2H-AlN, B_Al–Hᵢ, charge 0, spin 1/2, about Cs symmetry, nucleus: Al with 4 N at 1.87 to 1.93 Å, 3.1 Å from the atom with the most spin, mean of 2 alike / HSE06 (remark: this charge is never the stable one) / ²⁷Al CQ: 2.87 MHz / electric field gradient asymmetry parameter: 0.85 / integrated spin magnetization in the atom's Voronoi volume: 0.011 electrons / local s-channel spin population (PAW-sphere projection): 0.002 electrons / local p-channel spin population (PAW-sphere projection): 0.002 electrons / d-orbital spin population in the atom's PAW sphere: 0.002 electrons